When a neutral S vacancy defect (Vac_S) (site 4 of 4) in NbMo2ReS8 (Imm2) (24-atom simulation cell) is calculated with vdW-DF-cx, the calculated largest gap near EF is 0.295 eV and the calculated occupied-unoccupied gap is 0.295 eV.